The neutral Ag vacancy in Ag₂HgSnTe₂S₂ in C2, #5 was studied in r²SCAN+rVV10, where its vacancy-induced Δμ_tot equals 0.00 Bohr magnetons.